Calculated properties

| Formula | Symmetry | Theory | Remark | ΔH_mix relative to Mn2Mo (I4/mmm) and Mn2W (I4/mmm) [meV per atom] |
|---|---|---|---|---|
| Mn6Mo2W | No. 69 | LDA | doubtful: it includes the strain energy of another functional's geometry | -0.231 |